Q: What does ωB97X-D3(BJ) give for the protonolysis reaction WBr5 + CH3CH(CH3)OH → W(CH3CH(CH3)O)Br4 + HBr in the gas phase?
A: The W-O distance (new bond in the first product) is 1.78 Å, the W-O Mayer bond order (new bond in the first product) is 1.35, the Hirshfeld charge on the W in the first product is 0.49 e, the H-Br distance (new bond in the second product) is 1.42 Å and the H-Br Mayer bond order (new bond in the second product) is 0.99.